A neutral Cr-on-Al antisite defect (Cr_Al) (next to 12 Al) in CrAl₇ [Fm-3m] (32-atom cell) was studied in PBEsol, where its density of states N(E) averaged over approximately EF ± 0.4 eV equals 0.493 states/eV per atom, its spin polarization near EF equals -2.04 % and its maximum spin magnetic moment on a single atom equals 2.800 μB.
Within AM05, a neutral Nb-on-Rh antisite in NbRhP [Pnma] (24-atom cell) is found to have a density of states N(E) averaged over approximately EF ± 0.4 eV of 0.557 states/eV per atom.
Within optB88-vdW, Pt substituting for Al (Pt_Al) (next to 6 Al and 8 Ru) in Ru₂Al₃ [I4/mmm] (3.7% Pt) is found to have a density of states N(E) averaged over approximately EF ± 0.4 eV of 0.306 states/eV per atom.
Neutral H at an interstitial site (Hᵢ) in Ta₂V₃Sn [P6₃/mmc] (36-atom cell) was studied in HSE06, where its density of states N(E) averaged over approximately EF ± 0.4 eV equals 0.785 states/eV per atom.
Within HSE06, Ag substituting for Rh (Ag_Rh) in RhPdZnAl [P4mm] (1 in 8) is found to have a density of states N(E) averaged over approximately EF ± 0.4 eV of 0.274 states/eV per atom.
Ti₈Al₇Ge [Imma] (far pair) was studied in r2SCAN, where its density of states N(E) averaged over approximately EF ± 0.4 eV equals 0.740 states/eV per atom and its energy change ΔE on forming the pair from isolated defects equals 0.051 eV.
Within HSE06, BaCuBiAs [P4/nmm] is found to have a density of states N(E) averaged over approximately EF ± 0.4 eV of 0.431 states/eV per atom.
Within r2SCAN+SOC, Sb substituting for Ge (Sb_Ge) (site 2 of 3) in Ti₃Nb₃Ge₄ [C2] (1 in 12) is found to have a density of states N(E) averaged over approximately EF ± 0.4 eV of 0.420 states/eV per atom.
A neutral As-on-Pd antisite defect (As_Pd) (site 2 of 3) in ordered LaPd₂As₁.₅P₀.₅ [P-4m2] (40-atom cell) was studied in HSE06, where its density of states N(E) averaged over approximately EF ± 0.4 eV equals 0.265 states/eV per atom.
S substituting for C in Si5C [P-4m2] (1 in 8) was studied in r2SCAN, where its density of states N(E) averaged over approximately EF ± 0.4 eV equals 0.129 states/eV per atom.
A neutral Sn vacancy defect (Vac_Sn) (site 2 of 2) in ordered Sn₀.₂₅Ge₀.₇₅ [R3m] (32-atom cell) was studied in HSE06, where its density of states N(E) averaged over approximately EF ± 0.4 eV equals 0.172 states/eV per atom.
Within HSE06, Pb substituting for Pt (Pb_Pt) in Cu3Au-type PtCu₃ (1 in 8) is found to have a density of states N(E) averaged over approximately EF ± 0.4 eV of 0.190 states/eV per atom.